Computed values

When a surface Mo atom (bonded to 10 Mo, and to N and Ta of the adsorbate; 0.2 Å above the adsorbate-free surface's top heavy atom; one of 3 alike) beside intact adsorbed Ta(NMe2)5 on adsorbate-free Mo (110) facet (at a coverage of 0.89/nm²) is calculated with r2SCAN+rVV10 (remark: partly dissociated, with a bond stretched by over 18%; at best metastable, as a reacted form is lower), the lower end of the Mo–Mo bond-length range is 2.66 angstrom, the maximum Mo–Mo bond length is 3.21 angstrom, the Mo–N(ads) bond length is 2.30 angstrom and the Mo–Ta(ads) bond length is 2.93 angstrom.